Relaxed structures from a DFT study of these cases:
- an O vacancy with added H near the interface of Al2O3 on Ga-terminated GaAs(001)
- an O vacancy near the interface of Al2O3 on Ga-terminated GaAs(001)

They can include metastable forms and reference structures, such as a clean host or a free molecule. Learned potentials proposed many of the starting structures, and made any amorphous part.

A periodic cell (Al56As48Ga56H3O95, charge -1), relaxed in r2SCAN:
258
Lattice="11.3358 0 0 0 11.3358 0 -0.0466 0.1965 31.2178" pbc="T T T"
Ga 8.662 8.686 0.145
Ga 8.165 2.729 0.234
Ga 2.592 8.796 0.225
O 1.656 4.009 0.286
Ga 5.794 5.496 0.3
Ga 0.138 11.219 0.307
Ga 5.278 0.445 0.487
Ga 2.848 2.873 1.003
As 9.813 4.28 1.371
As 1.262 7.137 1.468
As 7.062 7.254 1.48
As 4.105 10.039 1.71
As 9.888 10.043 1.735
As 1.325 1.297 1.93
As 6.969 1.455 1.867
As 4.361 4.434 1.932
Ga 8.459 5.729 2.902
Ga 11.217 2.955 2.977
Ga 2.694 5.831 3.029
Ga 11.294 8.519 3.042
Ga 5.611 8.591 3
Ga 8.448 0.038 3.19
Ga 5.696 2.962 3.311
Ga 2.786 11.325 3.303
As 1.326 4.338 4.444
As 9.846 7.114 4.44
As 9.844 1.556 4.505
As 4.161 7.215 4.462
As 6.998 9.951 4.528
As 4.203 1.503 4.607
As 7.13 4.426 4.559
As 1.317 9.906 4.586
Ga 11.257 0.092 5.908
Ga 2.736 2.94 5.933
Ga 11.267 5.741 5.898
Ga 5.591 5.795 5.891
Ga 8.443 8.529 5.906
Ga 5.623 0.073 5.979
Ga 8.47 2.947 5.968
Ga 2.782 8.564 5.976
As 1.335 1.496 7.35
As 4.187 4.362 7.32
As 9.847 9.994 7.316
As 7.037 1.523 7.362
As 9.877 4.348 7.374
As 1.344 7.149 7.356
As 7.004 7.167 7.358
As 4.185 10.002 7.378
Ga 8.457 0.084 8.748
Ga 2.761 0.085 8.782
Ga 5.591 2.938 8.76
Ga 11.263 2.911 8.78
Ga 8.426 5.746 8.776
Ga 2.783 5.762 8.763
Ga 5.606 8.597 8.789
Ga 11.273 8.602 8.764
As 1.363 4.337 10.146
As 4.188 1.506 10.175
As 9.849 1.485 10.201
As 7.008 4.337 10.209
As 4.171 7.197 10.201
As 9.834 7.192 10.17
As 1.35 10.007 10.222
As 7.04 10.028 10.166
Ga 11.292 5.774 11.538
Ga 5.63 0.094 11.589
Ga 2.746 2.919 11.565
Ga 8.4 2.871 11.626
Ga 5.601 5.798 11.614
Ga 8.429 8.616 11.603
Ga 11.277 0.102 11.651
Ga 2.769 8.599 11.678
As 9.892 4.326 12.913
As 4.139 4.352 12.941
As 1.371 1.544 13.044
As 1.318 7.134 13.043
As 6.976 7.272 13.034
As 4.248 10.047 13.039
As 9.86 9.991 13.05
As 6.982 1.467 13.097
Ga 8.481 5.78 14.226
Ga 2.877 0.177 14.435
Ga 5.479 2.962 14.401
Ga 11.274 2.998 14.437
Ga 2.774 5.71 14.441
Ga 11.295 8.601 14.491
Ga 8.414 11.326 14.509
Ga 5.537 8.622 14.605
As 6.982 4.473 15.553
As 9.861 1.512 15.792
As 9.815 7.069 15.811
As 1.565 9.983 15.768
As 3.985 7.205 15.887
As 4.103 1.668 15.984
As 1.347 4.335 15.958
As 7.065 9.974 16.106
Ga 8.221 2.939 16.87
Ga 0.203 0.202 16.968
Ga 5.602 5.834 17.04
Ga 5.794 0.437 17.246
Ga 0.139 6.009 17.31
Ga 8.199 8.031 17.363
Ga 2.354 2.736 17.621
Ga 2.609 8.61 17.696
O 6.989 1.827 17.836
O 6.655 7.165 17.946
O 0.882 7.7 17.913
H 5.004 4.728 17.974
O 1.265 1.247 18.177
O 8.681 3.755 18.433
O 11.139 10.417 18.414
O 4.286 8.43 18.594
O 4.731 11.31 18.694
Al 11.082 8.717 18.834
O 11.227 5.133 18.911
O 9.42 7.991 18.868
O 2.805 3.897 19.022
O 2.289 9.987 19.207
Al 7.513 2.458 19.475
Al 5.804 7.686 19.526
Al 1.087 11.3 19.559
Al 9.983 3.934 19.681
Al 4.013 9.77 19.764
O 6.348 3.793 20.049
Al 4.384 4.035 20.089
Al 1.357 4.791 20.112
O 4.957 6.066 20.146
Al 5.182 0.799 20.155
O 6.909 0.821 20.247
O 9.109 2.348 20.282
O 0.31 3.213 20.318
O 1.946 6.605 20.306
O 6.068 9.409 20.273
O 7.306 6.971 20.427
Al 8.874 7.693 20.608
O -0.031 8.623 20.61
O 4.328 2.242 20.731
Al 7.121 5.255 20.785
O 10.873 11.299 20.759
O 8.975 4.966 20.869
O 1.816 0.917 20.969
Al 3.552 6.673 21.072
O 3.895 8.452 21.148
O 8.712 9.382 21.079
Al 7.317 10.549 21.138
O 4.178 11.027 21.175
Al 9.705 1.154 21.327
O 3.159 4.671 21.311
Al 0.624 7.114 21.406
Al 0.846 2.235 21.634
O 0.273 5.346 21.592
Al 10.35 9.84 21.622
Al 3.318 1.22 21.853
O 9.869 7.17 22.092
O 8.591 0.22 22.203
Al 4.974 9.478 22.248
Al 9.982 5.313 22.394
O 6.592 5.21 22.505
O 10.72 1.901 22.584
O 6.32 10.662 22.626
O 2.123 2.733 22.772
O 3.74 6.502 22.936
O 6.033 8.146 22.917
Al 3.092 4.369 23.048
O 1.145 7.672 23.017
O 6.729 2.156 23.234
O 9.009 3.917 23.334
O 10.786 9.676 23.341
Al 5.656 6.483 23.445
O 3.944 0.917 23.501
Al 7.214 3.844 23.491
O 3.686 9.436 23.606
Al 7.531 0.28 23.689
O 4.585 3.755 23.736
Al 2.76 7.848 23.771
Al 10.75 7.629 23.884
Al 9.788 2.453 23.993
O 10.719 5.823 24.015
O 1.452 0.706 24.243
Al 5.252 1.93 24.162
Al 7.234 8.506 24.236
H 7.047 6.836 24.42
O 8.157 10.039 24.44
O 2.075 4.43 24.536
Al 0.388 10.666 24.506
Al 3.079 10.928 24.492
Al 1.524 2.555 24.591
O 8.73 1.334 24.799
O 8.984 7.778 24.75
O 11.144 3.073 24.939
O 6.803 4.268 25.14
O 5.034 6.15 25.094
O 1.786 9.786 25.128
O 6.383 0.474 25.164
Al 10.881 4.793 25.385
Al 4.976 4.344 25.486
O 2.387 7.186 25.46
Al 9.477 9.407 25.472
O 11.138 8.215 25.602
O 6.076 8.864 25.657
O 4.903 2.553 25.785
O 10.552 10.816 25.806
Al 2.272 5.452 25.994
O 3.956 11.342 26.001
Al 1.424 8.479 26.245
Al 7.696 1.166 26.337
O 9.408 5.125 26.326
Al 5.801 7.215 26.304
Al 5.638 10.495 26.325
O 2.061 2.277 26.35
Al 8.973 7.086 26.52
Al 3.733 1.672 26.651
Al 7.613 4.563 26.691
O 3.695 4.763 26.736
O 0.647 5.22 26.72
O 7.336 6.479 26.825
O 7.938 2.778 26.996
O 8.888 8.914 27.083
Al 10.528 11.087 27.543
O 4.584 7.161 27.594
O 6.66 11.491 27.6
Al 0.887 2.28 27.747
O 9.064 0.68 27.815
O 6.056 4.506 27.795
O 2.121 8.967 27.812
O 4.862 9.794 27.866
O 0.712 0.534 27.997
O 10.693 3.14 27.967
O 9.95 6.902 28.008
Al 10.42 5.152 28.083
O 4.34 1.642 28.286
Al 4.502 5.478 28.296
Al 9.026 2.614 28.387
Al 3.791 8.501 28.423
O 11.012 9.7 28.505
O 8.651 4.488 28.738
Al 9.666 8.546 28.751
Al 4.856 11.283 28.763
Al 1.427 10.326 28.907
O 1.853 2.79 29.133
Al 7.703 11.447 29.18
Al 6.98 4.855 29.271
O 3.121 5.281 29.288
O 3.024 11.233 29.317
Al 3.121 1.66 29.568
O 0.127 5.328 29.571
O 5.738 6.052 29.718
O 8.431 9.826 29.701
Al 1.717 4.514 29.829
O 8.29 1.845 29.866
O 3.578 8.417 30.112
O 6.027 11.426 30.09
H 10.793 0.931 30.392
O 9.796 7.717 30.469
O 1.172 10.097 30.702
O 6.905 4.212 30.91
O 3.919 1.928 31.094
Ga 10.866 6.245 31.119

A periodic cell (Al56As48Ga56H3O95, charge -1), relaxed in r2SCAN:
258
Lattice="11.3358 0 0 0 11.3358 0 -0.0466 0.1965 31.2178" pbc="T T T"
Ga 8.679 8.656 0.234
Ga 2.587 8.778 0.227
Ga 8.142 2.68 0.271
O 1.755 4.062 0.279
Ga 0.141 11.218 0.321
Ga 5.767 5.464 0.356
Ga 5.272 0.419 0.481
Ga 2.881 2.865 0.988
As 9.803 4.249 1.395
As 1.289 7.118 1.506
As 7.066 7.218 1.519
As 4.108 10.012 1.71
As 9.903 10.05 1.776
As 1.344 1.302 1.921
As 6.957 1.403 1.902
As 4.36 4.407 1.995
Ga 8.468 5.698 2.934
Ga 11.222 2.937 2.989
Ga 5.618 8.575 3.018
Ga 2.701 5.814 3.069
Ga 11.307 8.507 3.06
Ga 8.452 0.02 3.227
Ga 5.709 2.926 3.341
Ga 2.791 11.313 3.296
As 9.856 1.542 4.524
As 1.325 4.319 4.464
As 9.857 7.097 4.454
As 4.173 7.202 4.484
As 4.204 1.477 4.622
As 7.139 4.399 4.583
As 1.33 9.899 4.594
As 7.003 9.927 4.552
Ga 11.269 0.078 5.918
Ga 2.741 2.922 5.942
Ga 11.275 5.727 5.912
Ga 5.603 5.777 5.904
Ga 8.453 8.507 5.918
Ga 5.63 0.054 5.992
Ga 8.486 2.933 5.987
Ga 2.793 8.557 5.986
As 4.195 4.345 7.324
As 9.859 9.978 7.32
As 1.344 1.481 7.36
As 7.048 1.506 7.368
As 9.889 4.336 7.39
As 1.355 7.138 7.36
As 7.016 7.148 7.37
As 4.196 9.988 7.391
Ga 8.47 0.068 8.749
Ga 2.773 0.074 8.787
Ga 5.602 2.925 8.76
Ga 11.277 2.899 8.787
Ga 8.438 5.732 8.784
Ga 2.795 5.751 8.762
Ga 5.62 8.581 8.793
Ga 11.285 8.59 8.765
As 1.376 4.329 10.146
As 4.201 1.496 10.176
As 9.862 1.471 10.2
As 7.018 4.323 10.208
As 4.184 7.183 10.201
As 9.848 7.18 10.17
As 1.363 9.995 10.22
As 7.056 10.013 10.166
Ga 11.306 5.767 11.534
Ga 5.646 0.084 11.58
Ga 11.293 0.091 11.645
Ga 2.762 2.914 11.56
Ga 8.413 2.859 11.616
Ga 5.616 5.787 11.61
Ga 8.444 8.602 11.601
Ga 2.782 8.588 11.67
As 4.153 4.347 12.937
As 9.9 4.318 12.899
As 1.384 1.538 13.033
As 1.333 7.128 13.036
As 6.991 7.257 13.03
As 4.266 10.036 13.024
As 9.88 9.976 13.039
As 6.998 1.459 13.085
Ga 8.496 5.765 14.223
Ga 2.899 0.173 14.411
Ga 5.498 2.954 14.384
Ga 11.283 2.996 14.416
Ga 2.788 5.708 14.432
Ga 11.313 8.592 14.485
Ga 8.435 11.317 14.481
Ga 5.55 8.612 14.589
As 6.996 4.456 15.552
As 1.592 9.983 15.744
As 9.874 1.503 15.765
As 9.835 7.053 15.801
As 1.359 4.332 15.929
As 4.003 7.2 15.883
As 4.127 1.658 15.961
As 7.087 9.967 16.072
Ga 0.235 0.215 16.93
Ga 8.231 2.907 16.857
Ga 5.628 5.835 17.029
Ga 5.821 0.422 17.208
Ga 0.171 6.004 17.302
Ga 8.212 8.035 17.328
Ga 2.387 2.747 17.574
Ga 2.647 8.63 17.676
O 7 1.805 17.853
O 6.668 7.177 17.931
O 0.905 7.714 17.858
H 5.046 4.753 18.002
O 1.294 1.268 18.137
O 8.723 3.715 18.408
O 11.171 10.437 18.373
O 4.331 8.455 18.597
O 4.792 11.278 18.669
O 9.436 8.037 18.827
Al 11.112 8.737 18.778
O 2.841 3.913 18.95
O 11.257 5.109 18.892
O 2.323 10.03 19.172
Al 7.543 2.463 19.476
Al 5.818 7.659 19.529
Al 1.106 11.341 19.522
Al 10.036 3.888 19.644
Al 4.025 9.798 19.763
O 6.394 3.82 20.042
Al 4.388 4.083 20.048
Al 5.212 0.827 20.099
Al 1.379 4.78 20.11
O 4.906 6.097 20.173
O 1.858 6.642 20.244
O 6.924 0.795 20.293
O 9.118 2.347 20.292
O 0.344 3.18 20.3
O 7.349 6.946 20.377
O 6.095 9.351 20.412
O 0.021 8.679 20.54
Al 8.883 7.746 20.555
O 4.352 2.273 20.665
O 10.871 11.394 20.684
O 9.053 4.923 20.816
Al 7.255 5.229 20.783
O 1.855 0.91 20.966
Al 3.445 6.731 20.997
O 3.853 8.476 21.106
O 8.772 9.434 21.066
O 3.066 4.688 21.216
Al 7.354 10.548 21.196
O 4.283 11.054 21.158
Al 9.719 1.193 21.373
Al 0.537 7.108 21.382
Al 10.453 9.897 21.524
Al 0.88 2.227 21.646
O 0.334 5.293 21.625
Al 3.372 1.237 21.802
O 9.943 7.14 21.929
O 8.549 0.297 22.238
Al 5.027 9.292 22.23
Al 10.001 5.252 22.349
O 6.763 5.239 22.493
O 10.755 1.925 22.619
O 2.163 2.764 22.769
O 6.509 10.339 22.841
O 3.53 6.585 22.857
Al 2.965 4.482 22.975
O 1.019 7.72 22.984
O 6.031 7.904 22.997
O 6.64 2.113 23.22
O 10.817 9.931 23.208
O 8.973 3.871 23.268
Al 5.381 6.225 23.258
O 3.986 0.869 23.42
Al 7.193 3.799 23.466
O 4.634 4.376 23.509
O 3.715 9.431 23.55
Al 2.626 7.942 23.746
Al 7.656 0.425 23.779
Al 10.577 7.626 23.802
Al 9.85 2.546 24.034
O 10.58 5.811 23.964
Al 7.186 8.933 24.032
O 1.478 0.761 24.297
Al 5.304 1.662 24.259
O 8.807 8.055 24.323
Al 3.078 10.944 24.42
O 2.116 4.439 24.549
Al 0.378 10.7 24.503
Al 1.498 2.639 24.639
O 8.172 10.337 24.768
O 8.732 1.501 24.858
O 11.143 3.227 24.969
O 5.237 6.277 25.009
O 1.831 9.78 25.022
O 6.727 4.132 25.133
O 6.364 0.567 25.22
Al 4.907 4.468 25.311
O 2.305 7.198 25.431
O 11.108 8.46 25.366
O 4.555 2.679 25.459
Al 10.705 4.996 25.526
Al 9.475 9.383 25.488
O 6.104 8.941 25.571
H 10.226 6.673 25.906
O 10.577 10.853 25.851
O 3.976 11.407 25.917
Al 2.216 5.463 26.012
Al 1.36 8.524 26.166
Al 5.841 7.312 26.264
Al 5.624 10.505 26.323
Al 7.783 1.07 26.42
O 1.986 2.312 26.414
Al 3.663 1.726 26.59
O 9.295 4.753 26.603
Al 7.503 4.412 26.686
O 3.757 4.895 26.651
O 7.312 6.418 26.661
Al 8.954 6.968 26.743
O 0.639 5.205 26.773
O 8.95 8.77 27.092
O 7.798 2.656 27.17
O 4.657 7.208 27.581
Al 10.547 11.048 27.581
O 6.667 11.39 27.613
O 2.077 8.989 27.741
Al 0.85 2.261 27.82
O 4.786 9.807 27.794
O 9.052 0.594 27.86
O 6.079 4.494 27.865
O 0.711 0.505 28.067
O 10.647 3.034 28.144
O 4.353 1.648 28.197
Al 10.252 4.986 28.296
Al 4.545 5.518 28.265
O 9.679 6.733 28.333
Al 3.74 8.501 28.36
Al 8.967 2.518 28.509
O 10.999 9.642 28.538
Al 4.841 11.274 28.729
Al 9.654 8.488 28.862
Al 1.436 10.313 28.925
O 8.645 4.298 29.07
O 1.877 2.799 29.155
O 3.117 5.314 29.19
Al 7.678 11.352 29.228
O 3.042 11.253 29.3
Al 6.951 4.755 29.382
Al 3.161 1.68 29.532
O 0.123 5.292 29.633
O 8.406 9.731 29.741
Al 1.748 4.537 29.811
O 5.75 6.021 29.771
O 8.256 1.694 29.961
O 3.497 8.433 30.043
O 5.988 11.366 30.08
H 10.773 0.921 30.417
O 9.908 7.765 30.619
O 1.188 10.109 30.719
O 6.782 4.1 31.007
O 3.957 1.932 31.065
Ga 10.899 6.218 31.187

A periodic cell (Al56As48Ga56H3O95, charge +1), relaxed in r2SCAN:
258
Lattice="11.3358 0 0 0 11.3358 0 -0.0466 0.1965 31.2178" pbc="T T T"
Ga 8.659 8.699 0.178
Ga 8.165 2.738 0.283
O 1.755 4.106 0.254
Ga 2.558 8.829 0.26
Ga 0.118 11.264 0.331
Ga 5.788 5.492 0.356
Ga 5.261 0.475 0.513
Ga 2.861 2.911 1.003
As 9.811 4.29 1.401
As 1.254 7.151 1.489
As 7.056 7.264 1.495
As 4.094 10.058 1.721
As 9.887 10.061 1.752
As 1.331 1.339 1.924
As 6.962 1.456 1.892
As 4.365 4.438 1.986
Ga 8.451 5.738 2.933
Ga 11.215 2.963 3.013
Ga 5.601 8.603 3.018
Ga 2.687 5.844 3.059
Ga 11.288 8.534 3.066
Ga 8.443 0.038 3.217
Ga 2.774 11.349 3.311
Ga 5.699 2.96 3.355
As 9.839 1.558 4.523
As 1.321 4.347 4.466
As 9.842 7.122 4.457
As 4.156 7.226 4.479
As 6.991 9.952 4.545
As 4.196 1.503 4.628
As 7.131 4.431 4.585
As 1.314 9.923 4.595
Ga 11.251 0.094 5.927
Ga 11.26 5.746 5.917
Ga 5.584 5.799 5.91
Ga 8.435 8.529 5.923
Ga 5.616 0.07 5.998
Ga 2.731 2.943 5.952
Ga 8.469 2.949 5.991
Ga 2.775 8.575 5.99
As 4.183 4.362 7.335
As 9.843 9.991 7.329
As 1.332 1.496 7.366
As 7.034 1.519 7.375
As 9.876 4.349 7.392
As 1.34 7.153 7.367
As 7.001 7.165 7.374
As 4.182 10 7.396
Ga 2.756 0.082 8.793
Ga 8.451 0.077 8.759
Ga 5.585 2.931 8.769
Ga 11.26 2.907 8.793
Ga 8.421 5.741 8.787
Ga 2.775 5.759 8.772
Ga 5.602 8.591 8.8
Ga 11.267 8.597 8.774
As 4.184 1.499 10.191
As 9.846 1.475 10.21
As 1.358 4.331 10.16
As 7.004 4.327 10.216
As 4.168 7.187 10.211
As 9.831 7.183 10.184
As 1.348 9.998 10.229
As 7.038 10.017 10.18
Ga 11.283 5.762 11.547
Ga 5.626 0.081 11.593
Ga 11.275 0.089 11.649
Ga 2.739 2.909 11.572
Ga 8.394 2.858 11.623
Ga 5.596 5.783 11.613
Ga 8.426 8.603 11.612
Ga 2.764 8.585 11.676
As 9.881 4.307 12.921
As 4.138 4.339 12.952
As 6.973 7.246 13.043
As 4.244 10.028 13.045
As 1.363 1.528 13.054
As 6.981 1.453 13.103
As 1.317 7.122 13.05
As 9.865 9.976 13.056
Ga 8.471 5.752 14.236
Ga 2.869 0.156 14.428
Ga 5.475 2.939 14.395
Ga 11.256 2.974 14.435
Ga 2.76 5.687 14.435
Ga 11.298 8.586 14.489
Ga 8.424 11.317 14.495
Ga 5.538 8.6 14.589
As 6.972 4.436 15.578
As 9.851 1.496 15.817
As 9.82 7.039 15.809
As 1.571 9.964 15.779
As 1.346 4.303 15.949
As 4.001 7.16 15.896
As 4.107 1.64 15.987
As 7.074 9.948 16.081
Ga 8.191 2.897 16.9
Ga 0.21 0.191 16.968
Ga 5.619 5.803 17.06
Ga 5.793 0.382 17.207
Ga 0.146 5.969 17.293
Ga 8.2 8.024 17.322
Ga 2.372 2.715 17.586
Ga 2.66 8.531 17.635
O 6.962 1.776 17.903
O 0.906 7.66 17.895
O 6.679 7.137 17.971
H 5.056 4.749 18.111
O 1.28 1.238 18.189
O 11.155 10.412 18.432
O 8.649 3.719 18.48
O 4.318 8.375 18.654
O 4.78 11.19 18.684
O 9.43 8.02 18.834
Al 11.111 8.7 18.781
O 11.247 5.068 18.905
O 2.812 3.876 19.009
O 2.289 9.962 19.233
Al 7.549 2.393 19.509
Al 5.844 7.638 19.545
Al 1.118 11.292 19.544
Al 10.036 3.846 19.651
Al 3.981 9.734 19.773
Al 5.217 0.756 20.086
Al 4.382 4.008 20.07
Al 1.39 4.747 20.078
O 6.398 3.748 20.152
O 6.925 0.741 20.326
O 9.168 2.257 20.259
O 5.005 6.076 20.279
O 1.93 6.59 20.25
O 0.349 3.175 20.353
O 7.403 6.915 20.408
O 6.106 9.29 20.464
Al 8.938 7.717 20.561
O 11.274 8.542 20.578
O 4.36 2.204 20.666
Al 7.283 5.193 20.662
O 10.928 11.266 20.787
O 9.063 4.864 20.865
O 1.871 0.885 20.996
Al 3.503 6.689 21.032
O 8.764 9.382 21.119
O 3.837 8.445 21.164
Al 7.353 10.497 21.212
O 4.295 10.992 21.182
O 3.141 4.668 21.278
Al 9.764 1.113 21.351
Al 0.645 7.077 21.384
O 0.344 5.314 21.623
Al 10.431 9.793 21.594
Al 0.924 2.213 21.664
Al 3.406 1.164 21.808
O 9.816 7.102 22.084
O 8.571 0.265 22.233
Al 5.022 9.301 22.226
Al 10.051 5.248 22.371
O 10.789 1.852 22.612
O 6.897 5.338 22.574
O 2.191 2.748 22.815
H 7.51 6.062 22.806
O 3.493 6.594 22.931
O 6.488 10.32 22.856
Al 3.011 4.473 23.029
O 1.03 7.701 23.002
O 6.044 7.86 23.05
O 6.657 2.135 23.264
O 9.034 3.853 23.318
O 10.752 9.697 23.326
O 3.999 0.846 23.446
Al 5.244 6.277 23.403
Al 7.273 3.755 23.578
O 4.708 4.461 23.581
O 3.741 9.418 23.599
Al 7.682 0.338 23.768
Al 10.63 7.601 23.817
Al 2.598 7.981 23.823
Al 9.873 2.451 24.002
O 10.667 5.802 24.015
Al 7.134 8.879 24.11
O 1.508 0.683 24.287
Al 5.338 1.595 24.286
Al 0.388 10.666 24.47
Al 3.091 10.901 24.459
Al 1.566 2.578 24.621
O 2.089 4.433 24.564
O 8.263 10.191 24.583
O 8.753 7.794 24.676
O 8.771 1.406 24.833
O 11.182 3.092 24.953
O 1.768 9.651 24.982
O 5.289 6.317 25.134
O 6.438 0.501 25.209
O 6.841 4.259 25.175
Al 5.032 4.476 25.438
Al 10.871 4.805 25.412
O 4.673 2.673 25.484
O 2.31 7.183 25.481
Al 9.493 9.377 25.516
O 11.005 8.158 25.563
O 6.113 8.972 25.639
O 10.629 10.769 25.831
O 4.002 11.421 25.928
Al 2.252 5.462 26.034
Al 1.315 8.457 26.249
O 9.392 5.146 26.325
Al 7.811 1.143 26.431
O 2.037 2.313 26.381
Al 5.867 7.364 26.395
Al 5.653 10.54 26.397
Al 8.967 7.099 26.52
Al 3.716 1.756 26.611
O 3.761 4.863 26.655
O 0.631 5.227 26.738
Al 7.622 4.58 26.764
O 7.344 6.518 26.85
O 7.92 2.781 27.03
O 8.875 8.907 27.099
O 4.612 7.249 27.612
Al 10.551 11.097 27.561
O 6.706 11.487 27.611
O 9.096 0.703 27.792
Al 0.864 2.312 27.783
O 6.033 4.531 27.792
O 2.079 9.034 27.752
O 4.812 9.854 27.855
O 0.706 0.567 28.026
O 10.668 3.174 27.989
O 9.96 6.921 28.002
Al 10.401 5.178 28.114
O 4.353 1.681 28.226
Al 4.488 5.55 28.279
Al 9.011 2.643 28.427
Al 3.728 8.547 28.403
O 11.008 9.702 28.511
O 8.593 4.52 28.71
Al 9.655 8.553 28.783
Al 4.797 11.31 28.809
Al 1.417 10.361 28.94
O 1.864 2.861 29.121
O 2.974 5.439 29.073
Al 7.679 11.454 29.238
Al 6.921 4.843 29.303
O 3.006 11.311 29.31
Al 3.133 1.74 29.549
O 0.076 5.338 29.602
O 8.422 9.844 29.715
Al 1.702 4.597 29.801
O 5.642 6 29.751
O 8.275 1.848 29.875
O 3.495 8.516 30.078
O 5.999 11.448 30.094
H 10.768 0.962 30.402
O 9.776 7.727 30.478
O 1.158 10.146 30.718
O 6.908 4.22 30.936
O 3.946 1.985 31.065
Ga 10.847 6.263 31.164
